Calculated properties

With r²SCAN+rVV10, we obtain for the band of the Hf-Cl stretch of Cl bonded to Hf (the higher in wavenumber of 2 such; one mode per cell) at the reacting site after the step HfCl4 → HfCl3* + Cl* on clean p(2×2)-reconstructed Si(100) surface with asymmetric dimers (cell area 1.2 nm²) (remark: not checked against measurements; this method's intensities are noisy on Si and Ge, and weak ones by twofold or more; the product may have lower forms) an IR intensity per cell with the field normal to the surface of 19 km/mol.
With r2SCAN meta-GGA, we obtain for trigonal SiO2 [P3121] (trigonal α-quartz lattice, 1D strain along the (10-10) plane normal, transverse lattice vectors frozen) an elastic strain energy per atom under a tensile strain of 15% of 103.3 meV per atom, an elastic strain energy per atom under a tensile strain of 18% of 160.8 meV per atom, an elastic strain energy per atom under a tensile strain of 21% of 232.4 meV per atom, an elastic strain energy per atom under a tensile strain of 21.8% of 252.3 meV per atom, an elastic strain energy per atom under a tensile strain of 22.5% of 273.0 meV per atom and an elastic strain energy per atom under a tensile strain of 24% of 317.0 meV per atom.
With ωB97X-D3(BJ), we obtain for gaseous HfCl2Br2 (name: dibromodichlorohafnium) a stockholder (Hirshfeld) charge on Hf of 0.59 e, a charge on each chlorine atom by Hirshfeld partitioning of -0.16 e and a charge on each bromine atom by Hirshfeld partitioning of -0.14 e.
Calculations on the surface reaction CH3CH2OH(ads) + F(ads) → CH3CH2O(ads) + HF(ads) on Mo(110) with r²SCAN+rVV10//rev-vdW-DF2 (remark: the same calculation in rev-vdW-DF2 missed its lab check; a lower minimum lies just before the saddle) yield an activation energy relative to the separately adsorbed reactants of 0.48 eV.
Calculations on the point defect Au_Hf in monoclinic HfO2 [P21/c] (spin-polarized, total moment 1 μB at charge state 0 and 0 μB at charge state -1) with r2SCAN meta-GGA (remark: one charge is never the lowest (negative U); from an extrapolated curve; such barriers missed their lab check, and real ones can be far lower) yield a Marcus electron-capture barrier, q = 0 of 2.11 eV.
Calculations on a Ga atom (bonded to 4 O; to 5 O without the defect; 2.80 Å from the defect) at an O vacancy holding two H (charge +2; as one H on metal and a hydroxyl; the missing O was bonded to 1 Ga and 2 Zn; nearest metals Ga at 2.1 Å, Zn at 2.2 Å, Zn at 2.5 Å, Zn at 3.3 Å and Ga at 3.9 Å) in amorphous InGaZnO4 of low density (5.53 g/cm³) with r2SCAN meta-GGA (remark: such values missed their lab check; a learned potential made the glass) yield a C_Q (e²qQ/h) of ⁷¹Ga of 19.4 MHz and a η (EFG) of 0.04.
Calculations on ruthenium (0001) surface, bare before adsorption, with 4.0 × 10¹⁴ O atoms/cm² adsorbed (0.76 nm² surface cell) with r²SCAN+rVV10 yield a mean Bader charge (added O bonded to 3 Ru, in an hcp hollow) of -0.93 e and a mean O-Ru bond length (added O bonded to 3 Ru, in an hcp hollow) of 1.999 Å.
With transition-state theory on ωB97M-V//r²SCAN+rVV10, we obtain for the reaction [C2H3O2]* + Ru(dmbd)(CO)3 → [C2H3O2]Ru(dmbd)(CO)2* + CO (Ru(dmbd)(CO)3 = tricarbonyl(2,3-dimethylbutadiene)ruthenium) at a full inhibitor layer of acetic acid (bound by AcOH + NH2* → C2H3O2* + NH3; 4.3 per nm²), less one molecule per cell, on amorphous Si3N4 with surface densities of 4.3 NH2 and 4.3 NH per nm² (1.16 nm² slab cell, gas phase at 10 Pa) (remark: not checked against measurements; an unconfirmed saddle; its edge-sharing tetrahedra may be unusually reactive; one patch of a glass that a learned potential made; the slab has a lower form; with estimated vibrations) a log10 of the forward rate constant from the adsorbed state (s⁻¹) at 250 °C of -4.9.
With PBE0-D3(BJ)//ωB97X-D3(BJ), we obtain for the gas-phase dissociative ionization e⁻ + IrOF3 → IrOF2⁺ + F + 2 e⁻ (remark: not checked against measurements) a thermochemical threshold Eth(0 K) of 13.32 eV.
Calculations on the V_N-H_i associate in wurtzite GaN [P63mc] (spin-polarized, total moment 0 μB at charge state +2 and 1 μB at charge state +1) with HISS (remark: one charge is never the lowest (negative U); this method missed its lab check) yield a (+2/+1) double donor level above the valence band of 3.02 eV and a (+2/+1) double donor level below the conduction band of 1.03 eV.
With ωB97M-V//ωB97X-D3(BJ), we obtain for gaseous In(OMe) (name: methoxoindium) (remark: not checked against measurements) a vertical IP of 8.78 eV and an IE_ad of 8.25 eV.
With ωB97M-V//ωB97X-D3(BJ), we obtain for gaseous PtOBr2⁺ (doublet, cation of: dibromooxoplatinum) a change in electronic energy from doublet to quartet of 0.55 eV.
Calculations on the reaction O-H* + MoCp2H2 → O-MoH2(C5H5)* + CpH (MoCp2H2 = bis(cyclopentadienyl)dihydridomolybdenum) on hydroxylated monoclinic ZrO2(-111) with 4.5 bridging OH nm⁻² (1.33 nm² slab cell, gas phase at 10 Pa) with transition-state theory on optB88-vdW//r²SCAN+rVV10 (remark: r2SCAN+rVV10 missed its lab check on sticking probabilities; includes a rearrangement of the surface) yield an Arrhenius parameter Ea for the rate constant from the adsorbed state at 250 °C of 1.40 eV and a log10 of the forward rate constant from the adsorbed state (s⁻¹) at 250 °C of -0.8.